optB86b-vdW run on Ge₇S₃SeTe₃ in P1, Sn-on-Ge substitution (site 3 of 7), 1/14 substitution (remark: doubtful: it includes the strain energy of another functional's geometry) finished: substitution energy = -0.07 eV
r²SCAN run on RbAg₂PS₂Se₂ in C2, Hg-on-Ag substitution, 1/8 substitution (remark: doubtful) finished: substitution energy = 0.84 eV
PET-OMat-S (machine-learned potential) run on In₂Al₃P₅ in I-4m2, Sn-on-P substitution (next to 4 In), 1/25 substitution finished: substitution energy = 1.88 eV
r2SCAN+D3(BJ) run on Ti2BrI5 in Amm2, Se substituting for I (site 2 of 3), 1 in 20 (remark: doubtful: the cells may differ in a second way, such as a distortion that only some of them made, so their differences needn't come from the stated change) finished: substitution energy = 0.01 eV
MACE-MPA-0+D3(BJ) (machine-learned potential) run on Bi₄Sb₂Se₄Te₅ in P1, Pb-on-Sb substitution (next to 4 Se and 2 Te), 1/4 substitution finished: substitution energy = -0.49 eV
r2SCAN+D3(BJ)-ATM+SOC run on α-Zn3P2 in P42/nmc, W substituting for Zn (site 1 of 3), 1 in 24 finished: substitution energy = 2.56 eV
HSE run on YGe₂NbO₈ in I-4m2, Bi-on-Ge substitution (site 1 of 2), 1/6 substitution (remark: doubtful: it includes the strain energy of another functional's geometry) finished: substitution energy = 5.03 eV
r²SCAN run on ScPtPdNi in Pmmm, Au-on-Pd substitution, 1/8 substitution finished: substitution energy = 0.19 eV
GGA-PBEsol run on Ag6InSn in P-6m2, Ga substituting for Sn, 1 in 6 finished: substitution energy = 0.06 eV
r2SCAN+SOC run on Ni₆SiS₂ in I4mm, Ga-on-Si substitution, 1/4 substitution (remark: doubtful: it includes the strain energy of another functional's geometry) finished: substitution energy = 0.39 eV
HSE run on wurtzite ZnS in P63mc, Hf substituting for Zn, 1 in 18 (remark: doubtful: it includes the strain energy of another functional's geometry) finished: substitution energy = 1.82 eV
GGA-PBEsol run on Ca₂Ag₅Zn₂ in P4/mmm, Au-on-Zn substitution, 1/8 substitution finished: substitution energy = -0.43 eV